{"formula": "Ni4Cu5", "sg": "I4/mmm", "xc": "EAM (force field)", "bulk modulus [GPa]": 132}
{"formula": "CoSb2-type iridium pernitride", "case": "(100) plane strained biaxially by -2.25%", "xc": "GGA-PBEsol", "mean in-plane stress, positive in tension [GPa]": -23.95}